DFT results

| Crystal | Symmetry | Case | Functional | Remark | Result | experimental value |
|---|---|---|---|---|---|---|
| beta-Si3N4 | - | oxygen incorporated on the nitrogen sublattice (site 1 of 2), 1 of 24 replaced | PBEsol | doubtful | substitution energy 1.1 eV | - |
| monoclinic tantalum molybdenum rhenium sulfide (Ta2MoReS8) | Cm | two-dimensional (2D) nanosheet, thickness 1 layer | vdW-DF | doubtful: it includes the strain energy of another functional's geometry | E_f -0.9 eV per atom | - |
| trigonal Ga3AsSb2 | P3m1 | (11-20) slab, 4.2 Å thick | MACE-MPA-0 (machine-learned potential) | - | surface energy σ 0.4 J m-2 | - |
| tetragonal yttrium tantalum oxide (YTaO4) | I-4m2 | (100) slab, 4.0 Å thick | SevenNet-l3i5 (machine-learned potential) | - | surface energy σ 0.6 J m-2 | - |
| YRu3B2 | P6/mmm | Hf substituting for Y, 1 in 6 | LDA | - | electronic DOS in a window of about ±0.4 eV centered on the Fermi energy 0.632 states/eV per atom | - |
| monoclinic scandium yttrium oxide (ScYO3) | C2/m | neutral yttrium on the scandium site, 30-atom supercell | PBEsol | - | calculated widest gap in the density of states around EF 3.866 eV; calculated HOMO-LUMO gap 3.866 eV | ScYO3 (phase not stated): band gap = 5.8 eV (film, co-sputtered on Ge) |
| monoclinic strontium calcium tin germanide (Sr4Ca4Sn3Ge) | Pm | - | RPBE+D3 | - | orientationally averaged effective hole mass (harmonic average) 0.368 m_e | - |
| orthorhombic lithium carbide (LiC) | Immm | (010) slab, 4.8 Å thick | PBEsol | - | ionisation energy 6.0 eV | - |
| hexagonal rhenium ruthenium boride (ReRuB4) | P-6m2 | neutral ruthenium vacancy defect, 24-atom supercell | PBEsol | - | electronic DOS in a window of about ±0.4 eV centered on the Fermi energy 0.265 states/eV per atom | - |
| tetragonal gallium aluminum antimonide (Ga3Al2Sb5) | I-4m2 | (100) slab, 6.6 Å thick | PBE+D3(BJ) | - | electron affinity 4.5 eV | - |
| monoclinic Ge2Sb4S3Te5 | Pm | - | rev-vdW-DF2 | doubtful: the gap is so narrow that the bands may be crossed or inverted | calculated bandgap 0.0 eV | - |
| tetragonal titanium zirconium nitride (TiZrN2) | P4/mmm | neutral titanium vacancy defect, 32-atom supercell | PBE | - | electronic DOS in a window of about ±0.4 eV centered on the Fermi energy 0.414 states/eV per atom | - |
| trigonal MoSeTe | P3m1 | - | HSE06@PBE | - | calculated minimum direct band gap 1.211 eV | - |
| hexagonal niobium tungsten sulfide (NbWS4) | P-6m2 | - | PBE+D3(BJ) | doubtful: the average over energy may be far from the value at the Fermi level itself, and can even change the other way | electronic DOS in a window of about ±0.4 eV centered on the Fermi energy 0.360 states/eV per atom | - |
| rock-salt TiN | Fm-3m | (110) surface, 6.0 Å film | PBEsol | - | E_vac − EF 3.4 eV | TiN (Fm-3m): work function = 4.7 eV |
| Sb2SSeTe | - | neutral tellurium vacancy defect (6-fold site) in a sheet, 20-atom supercell, referenced to the pure elements | PBE | - | formation enthalpy 1.2 eV | - |
| 3C-AlN | - | (110) slab, 4.6 Å thick | r2SCAN | - | electron affinity 3.2 eV | AlN (P63mc): electron affinity = 1.9 eV |
| monoclinic Sb2S3 | C2/m | two-dimensional (2D) nanosheet, 2 ML | RPBE+D3(BJ) | - | calculated minimum direct band gap 1.027 eV | bulk Sb2S3 (Pnma): smallest direct gap = 1.72 eV (single crystal, optical absorption) |
| tetragonal thorium cobalt silicide (ThCo2Si2) | I4/mmm | - | PBEsol | without LO-TO splitting | highest Γ-point phonon frequency 384 cm⁻¹ | - |
| tetragonal titanium sulfide (TiS2) | I-42d | (110) slab, 9.6 Å thick | HSE06 | doubtful: the cells may differ in a second way, such as a distortion that only some of them made, so their differences needn't come from the stated change | ionisation energy 7.0 eV | - |
| rutile-type RuO2 | - | (100) slab, 4.5 Å thick | vdW-DF-C09 | - | E_vac − EF 5.5 eV | RuO2 (P42/mnm): work function = 4.95 eV (uniformly oxidised above 600 C) |
| monoclinic Al4P3Sb | Cm | neutral phosphorus on the aluminum site (site 4 of 4), 32-atom supercell, referenced to the pure elements | LAK | doubtful: it includes the strain energy of another functional's geometry | formation enthalpy 3.7 eV | - |
| alpha-cristobalite-like CO2 | P41212 | (001) surface, 16.9 Å film | B3LYP | - | electron affinity 2.8 eV | - |
| tetragonal lithium antimonide (LiSb) | P4/mmm | neutral native antimony interstitial, 32-atom supercell, Li-rich conditions | PET-MAD-S 1.6 (machine-learned potential) | - | formation enthalpy 2.6 eV | - |
| trigonal In3NAs2 | P3m1 | neutral native indium interstitial, 24-atom supercell, referenced to the pure elements | PET-OMAD-S (machine-learned potential) | - | formation enthalpy 1.1 eV | - |
| rhombohedral CuInSTe | R3m | - | PET-OMAD-S (machine-learned potential) | - | wavenumber of the lowest-lying optical phonon at the Brillouin zone centre (negative if imaginary) 33.12 cm⁻¹ | - |
| YLuAsBi | R3m | - | PET-OMAD-S (machine-learned potential) | - | bulk modulus K 61 GPa | - |
| SiSn | Amm2 | - | LDA | - | calculated bandgap 0.3 eV | - |
| orthorhombic lead selenide (PbSe) | Cmcm | two-dimensional (2D) nanosheet, 2 ML | optB88-vdW | - | energy of cleavage 0.5 J m-2 | - |
| trigonal TaSi2C2Sn | P3m1 | (11-20) slab, 4.7 Å thick | PET-OMat-S (machine-learned potential) | - | surface energy σ 1.7 J m-2 | - |
| Ti3NbSi8 | Cm | Mo substituting for Ti (site 1 of 2), 1 in 6 | PBE | - | electronic DOS in a window of about ±0.4 eV centered on the Fermi energy 0.406 states/eV per atom | - |
| monoclinic Sb2OTe2 | C2/m | neutral antimony on the tellurium site (site 2 of 2), 30-atom supercell, referenced to the pure elements | PBE+D3 | - | formation enthalpy 0.9 eV | - |